DFT results

* Ge(111), with one H on each top Ge atom, after replacing 0.8 H per nm² by Br, 1.25 nm² cell: r²SCAN+rVV10 (remark: from a provisional projection) average Br–Ge ICOHP of added Br bonded to 1 Ge -5.27 eV, average covalent bond order ICOBI between Br and Ge for newly added Br bonded to 1 Ge 0.86